1. 4H-SiC, B_C–O_C: HSE06 (remark: shallow levels aren't counted) most positive stable charge state 1 e, min. stable charge state -1 e
2. Y2MoO3(SeO3)3 (P-1), interstitial H: r2SCAN with HSE06 band edges zero-phonon transition energy for hole capture by the q = 0 defect 2.82 eV, Franck–Condon relaxation energy on hole trapping by the 0 charge state 0.74 eV, mean phonon energy Eph for capture of a hole by the 0 charge state 87 meV, lower-bound estimate of the Huang–Rhys parameter S for hole trapping in charge state 0 8.5, classical barrier ΔEb for non-radiative hole capture in the 0 charge state 1.45 eV, luminescence peak if a centre of charge 0 captures a hole radiatively 2.08 eV
3. AgGaSiSe4 (#82), point defect V_Ga: r2SCAN+rVV10 with HSE06 band edges (remark: further charges may be stable) zero-phonon line (ZPL) for electron capture at q = -2 1.07 eV, lattice relaxation energy for electron capture by the -2 charge state 0.54 eV, average phonon energy for electron capture in charge state -2 29 meV, configuration-coordinate crossing-point barrier for electron capture by the -2 charge state 0.13 eV, emission peak energy for radiative electron capture in charge state -2 0.53 eV, luminescence band width at 300 K for capture of an electron by the defect with charge -2 0.41 eV
4. Ca4TiN4 (#2), point defect Li_Ca, 2i site at (0.26, 0.77, 0.52), under the growth conditions most favorable for the defect: r2SCAN with HSE06 band edges (remark: further charges may be stable) defect formation energy at mid-gap 1.07 eV